First-principles data

- InGaZnO$_{4}$ (amorphous, quench rate = 3 K/ps), In atom (neighbours O at 2.10, 2.11, 2.16, 2.19 and 2.25 Å; nearest metal Zn at 3.18 Å; 3.46 Å from the defect) at an O vacancy (charge +1; the missing O was bonded to 3 Ga; nearest metals Ga at 1.9 Å, Ga at 1.9 Å, Ga at 2.2 Å, Ga at 2.9 Å and Zn at 3.4 Å): r2SCAN (remark: a learned potential made the glass; this form is never the stable one in HSE06) spin-up minus spin-down s-electron count in the atomic PAW sphere -0.001 electrons, p-electron spin moment of the atom within its PAW sphere -0.001 electrons, d contribution to the atomic spin moment inside the PAW sphere 0.000 electrons